First-principles data

Ba₃Ge₄Sr₃ (space group Amm2) / DFT (r2SCAN) / number of electrons outside the atoms per formula unit: 0.21
Ba₆GaMg (space group I4/mmm) / DFT (r2SCAN) / number of electrons outside the atoms per formula unit: 0.16
K6OCl3 (space group R-3c) / r²SCAN+rVV10 / number of electrons outside the atoms per formula unit: 0.47
AgScY (space group I4mm) / DFT (r2SCAN) / number of electrons outside the atoms per formula unit: 0.20
AuPd₄Ti₄ (space group I4/mmm) / DFT (r2SCAN) / number of electrons outside the atoms per formula unit: 0.22
Y5Zn2In (space group I4/mcm) / DFT (r2SCAN) / number of electrons outside the atoms per formula unit: 0.11
Mg6AgSn (space group P-6m2) / DFT (r2SCAN) / number of electrons outside the atoms per formula unit: 0.10
Zr2Ag3 (space group P4/nmm) / DFT (r2SCAN) / number of electrons outside the atoms per formula unit: 0.09
Zr6RhPt (space group I4/mmm) / DFT (r2SCAN) / number of electrons outside the atoms per formula unit: 0.23
Ca₃Sb₃Sr₂ (space group P6₃/mcm) / r²SCAN+rVV10 / number of electrons outside the atoms per formula unit: 0.18
BZr₂ (space group R3m) / DFT (r2SCAN) / number of electrons outside the atoms per formula unit: 0.04
CuZnZr₄ (space group P4/mcc) / DFT (r2SCAN) / number of electrons outside the atoms per formula unit: 0.08
HfPd₂Ti₃ (space group P4mm) / DFT (r2SCAN) / number of electrons outside the atoms per formula unit: 0.20
Al₂BiSr₆ (space group Immm) / DFT (r2SCAN) / number of electrons outside the atoms per formula unit: 0.43
AlIrTi₄ (space group C2/m) / DFT (r2SCAN) / number of electrons outside the atoms per formula unit: 0.18
AlS₅Y₇ (space group Cmcm) / DFT (r2SCAN) / number of electrons outside the atoms per formula unit: 0.16
Sc5Si2Te (space group I4/mcm) / DFT (r2SCAN) / number of electrons outside the atoms per formula unit: 0.15
Y10RuIn3 (space group P63/mmc) / DFT (r2SCAN) / number of electrons outside the atoms per formula unit: 0.65
Ga₂GeY₅ (space group I4/mcm) / DFT (r2SCAN) / number of electrons outside the atoms per formula unit: 0.15
AlHfMg₁₄ (space group Amm2) / DFT (r2SCAN) / number of electrons outside the atoms per formula unit: 0.70
AsNi₂Y₅ (space group I4/mcm) / DFT (r2SCAN) / number of electrons outside the atoms per formula unit: 0.14